compound & case & theory & remark & molar fraction at a saturation vapour pressure of 1 Torr \\
\hline
gaseous GaC8H20NO in the saturated vapor over solid Ga2(C6H14NO)2(Me)4 (C6H14NO has SMILES CC(C)N([O-])C(C)C) & molecular crystal, space group P-1, 1 formula unit per primitive cell, hypothetical packing copied from the Al analogue & rev-vdW-DF2 & this method missed its lab check on differences between like compounds; melting and decomposition are ignored; this method overstates metal-organics' vapor pressures, on average over tenfold; this functional's sublimation energies depend on the pseudopotentials & 0.58 \\
gaseous ZrC17H34O6 in the saturated vapor over solid Zr2(C8H13O3)2(OiPr)6 (C8H13O3 has SMILES CC([O-])=CC(=O)OC(C)(C)C) & molecular solid, P-1, 2 f.u. per primitive cell & r2SCAN-D4//rev-vdW-DF2 & the same calculation in rev-vdW-DF2 missed its lab check on differences between like compounds; melting and decomposition are ignored; this method overstates metal-organics' vapor pressures, on average over tenfold; a very soft mode may overstate the entropy and pressure & 0.13 \\
gaseous OsC10H17 in the saturated vapor over solid Os2(C5Me5)2H4 & molecular solid, P2/c, 2 f.u. per primitive cell & PBE0-D4//rev-vdW-DF2 & the same calculation in rev-vdW-DF2 missed its lab check on differences between like compounds; melting and decomposition are ignored; this method overstates metal-organics' vapor pressures, on average over tenfold; a very soft mode may overstate the entropy and pressure & 3.7e-24 \\